{"compound": "Mg2MnSbO6", "space_group": "P1", "method": "r2SCAN+U and HSE06", "highest longitudinal piezoelectric constant e [C/m²]": 0.54, "maximum longitudinal piezoelectric strain coefficient [pC/N]": 2.8, "highest piezoelectric d constant for shear deformation [pC/N]": 6.2, "magnitude of the hydrostatic piezoelectric strain constant [pC/N]": 1.5, "maximum g33 over all directions [mV m/N]": 26.7, "max. thickness-mode k² [%]": 1.2}
{"compound": "SrIn2", "space_group": "P63/mmc", "method": "r2SCAN meta-GGA", "rms electron speed at EF [×10⁶ m/s]": 0.55, "spin-summed density of states at the Fermi energy [per eV per atom]": 0.10, "λe-ph": 0.09, "transport e-ph coupling strength (λtr)": 0.09, "phonon energy ħω where cumulative λtr(ω) reaches λtr/2 [meV]": 11, "energy below which phonons contribute half of the electrical resistivity at 77 K [meV]": 9.4}